First-principles data

crystal	symmetry	functional	magnetization M [μB/atom]
NbN	P-62m	GGA-PBEsol	0.00